DFT results

[r²SCAN] ordered Hf0.5Zr0.5PdGe (Pmn21, orthorhombic): average distance between Hf and its 15 nearest neighbours = 3.095 Å
[r²SCAN] HfTi3Ni2Si4 (Amm2): average distance between Hf and its 15 nearest neighbours = 2.907 Å